Simulation summary

C8H8O2Se2 (P-1), on the lattice of C8H8O2S2; r²SCAN+D3(BJ) (remark: doubtful); hole effective mass mh* harmonically averaged over directions: 3.084 m₀
CsLaCdS3 (Cmcm); GGA-PBEsol (remark: doubtful); hole effective mass mh* harmonically averaged over directions: 0.841 m₀
Cu2MnTiS4 (Fmm2), on the lattice of Cu2MnZrS4; HISS (remark: doubtful); hole effective mass mh* harmonically averaged over directions: 2.497 m₀
InSiTe3, two-dimensional (2D) nanosheet, +3% biaxial strain in its plane; LDA; hole effective mass mh* harmonically averaged over directions: 0.329 m₀; strain energy: 15.46 meV/atom; mean in-plane 2D stress (positive = tensile): 1.962 N/m
C10H4Br2N4S4 (P21/c), at 2 GPa; TASK; hole effective mass mh* harmonically averaged over directions: 1.144 m₀
CsNaO8BrCl (R3m); r²SCAN (remark: doubtful); hole effective mass mh* harmonically averaged over directions: 6.047 m₀
K2SF2Cl4 (I4/mmm), on the lattice of K2SeF2Cl4; r²SCAN; hole effective mass mh* harmonically averaged over directions: 1.716 m₀
MgZnSe2 (R3m); r²SCAN+D4; hole effective mass mh* harmonically averaged over directions: 0.416 m₀
Pb2Hg2SeTe3 (P-4m2); r²SCAN; hole effective mass mh* harmonically averaged over directions: 0.439 m₀
Sr2SiGeH12 (R-3m), +1.2% biaxial strain in the (0001) plane; GGA-PBEsol (remark: doubtful); hole effective mass mh* harmonically averaged over directions: 0.577 m₀
AlGaS2Se (Cmc21), +1.6% biaxial strain in the (010) plane; rev-vdW-DF2; hole effective mass mh* harmonically averaged over directions: 0.562 m₀; strain energy: 4.824 meV/atom; average in-plane normal stress (+ tensile, − compressive): 2.368 GPa
CuInC4N4 (P-43m); GGA-PBEsol (remark: doubtful); hole effective mass mh* harmonically averaged over directions: 5.533 m₀
Ag2TlNbO4 (I-42m); SCAN (remark: doubtful: it relaxed to a cell whose proportions differ from the given one's by over 8%); hole effective mass mh* harmonically averaged over directions: 1.500 m₀
Cd6S2Se3Te (Pm), -1.6% uniaxial strain along [001]; GLLB-SC; hole effective mass mh* harmonically averaged over directions: 0.312 m₀
TiSiO4 (I41/a), +4.5% uniaxial strain along [110], other dimensions held; revTPSS (remark: doubtful); hole effective mass mh* harmonically averaged over directions: 1.375 m₀
Pb3Cd2S3Te2 (R3m); WC; hole effective mass mh* harmonically averaged over directions: 0.468 m₀
Ti2Pt2InSb (I-42d), +2.4% biaxial strain in the (001) plane, other dimensions held; GGA-PBEsol; hole effective mass mh* harmonically averaged over directions: 0.820 m₀; strain energy: 20.91 meV/atom; average in-plane normal stress (+ tensile, − compressive): 6.966 GPa
C6H6GaIO2 (P-1); HSE03 (remark: doubtful); hole effective mass mh* harmonically averaged over directions: 4.224 m₀
C18H4I4N4S4 (P-1), at 2 GPa; rVV10; hole effective mass mh* harmonically averaged over directions: 2.651 m₀
C10H4N4S4 (P21/c), at 6 GPa; r²SCAN+D3(BJ) (remark: doubtful); hole effective mass mh* harmonically averaged over directions: 0.731 m₀
PbZnTe2 (R3m), +2% biaxial strain in the (0001) plane, other dimensions held; SG4; hole effective mass mh* harmonically averaged over directions: 0.448 m₀
SrO2 (I4/mmm), at 3 GPa; GGA-PBEsol (remark: doubtful); hole effective mass mh* harmonically averaged over directions: 2.301 m₀
Pb2ZnSTe2 (I4/mmm); r²SCAN; hole effective mass mh* harmonically averaged over directions: 0.171 m₀
LiSbO3 (R-3c); mBEEF; hole effective mass mh* harmonically averaged over directions: 2.406 m₀
Na2LiSbSe4 (I-4); LDA; hole effective mass mh* harmonically averaged over directions: 0.870 m₀
WO3 (P-421m), +3% shear strain between [110] and [001]; GGA-PBEsol (remark: doubtful); hole effective mass mh* harmonically averaged over directions: 1.669 m₀
MgScAlHfO6 (R3), on the lattice of MgAlGaHfO6; HSE (remark: doubtful); hole effective mass mh* harmonically averaged over directions: 1.198 m₀
MnGeO2 (Cmc21), -1% biaxial strain in the (010) plane; r²SCAN+rVV10 (remark: doubtful); hole effective mass mh* harmonically averaged over directions: 1.901 m₀
ClF5 (Cmc21); LDA (remark: doubtful); hole effective mass mh* harmonically averaged over directions: 3.514 m₀
CaPbMo2O8 (I-4); BEEF-vdW; hole effective mass mh* harmonically averaged over directions: 2.472 m₀; optical transition energy (median): 6.720 eV
Sr3VN3 (Cmcm); GGA-PBEsol (remark: doubtful); hole effective mass mh* harmonically averaged over directions: 1.996 m₀
Rb4NaInLi2Te4 (I-42m); WC; hole effective mass mh* harmonically averaged over directions: 0.671 m₀